Simulation summary

Q: What does r2SCAN+rVV10+SOC give for Sb substituting for S (site 5 of 10) in Ta2NbMo2S10 [P1] (1 in 20) (remark: doubtful: it includes the strain energy of another functional's geometry)?
A: The energy of substitution is 2.59 eV.

Q: What does HSEsol give for a (010)-oriented surface of Sr$_3$Al$_2$Si$_2$ [Immm] (11.9 Å film)?
A: The calculated energy band gap is 0.00 eV.